Calculated properties

AlSb (F-43m) with Sn on 6.25% of the Al sites (1.1×10²¹ cm⁻³), periodic array of neutral dopants, at the undoped r2SCAN+rVV10 lattice, site symmetry -43m | r²SCAN (remark: not checked against measurements) | mean NN distance d_NN of Sn 2.862 Å | displacement of the Sn atom from its ideal lattice site 0.00 Å | avg. NN bond length of the replaced host atom (undoped) 2.667 Å
GaN in the P63mc structure containing 6.1×10²⁰ tin impurities per cubic centimeter on 1.39% of the nitrogen lattice positions, periodic dopant array, charge state q = 0, cell fixed to the undoped r2SCAN lattice, local symmetry 3m | r²SCAN (remark: not checked against measurements) | mean NN distance d_NN of Sn 2.367 Å | shortest bond length around Sn 2.348 Å | maximum nearest-neighbour distance of Sn 2.373 Å | displacement of the Sn atom from its ideal lattice site 0.07 Å | net magnetisation per impurity atom 1 μ_B | avg. NN bond length of the replaced host atom (undoped) 1.948 Å